Calculated properties

compound  space group  case  method  remark  result
the gas-phase protolysis Ti(OH)2F2 + H2O → Ti(OH)3F + HF  -  -  PBE0-D3(BJ)//ωB97X-D3(BJ)  the same calculation in ωB97M-V missed its lab check on activation energies; the saddle lies below the separated products  298 K activation enthalpy for the singlet channel measured from the separated-reactant asymptote 26.8 kJ/mol
amorphous oxide of Ga and Zn in the atomic ratio 2:1  -  Ga atom (bonded to 4 O and 1 H; to 5 O without the defect; 1.83 Å from the defect) at an O vacancy holding one H (charge +1; as H on metal; the missing O was bonded to 3 Ga; nearest metals Ga at 1.8 Å, Ga at 1.9 Å, Ga at 2.9 Å, Ga at 3.5 Å and Zn at 3.5 Å)  HSE06 on r²SCAN geometries  such values missed their lab check; a learned potential made the glass  ⁷¹Ga quadrupole coupling constant (C_Q) 31.6 MHz
the reactant complex of the gas-phase oxidative addition RhCl(CO) + H2S → RhH(SH)Cl(CO)  -  triplet  r²SCAN-D4//ωB97X-D3(BJ)  not checked against measurements  ΔH(298 K) relative to separated reactants -76.2 kJ/mol
HfZrO<sub>4</sub>  Pc  point defect O<sub>i</sub>, total magnetic moment 1 μB for q = +1 and 0 μB for q = 0  HSE06 hybrid DFT  one charge is never the lowest (negative U); the carrier changes its orbital on the way; the host also self-traps holes; such barriers missed their lab check, and real ones can be far lower  Marcus barrier for valence-band hole capture by the 0 charge state 0.03 eV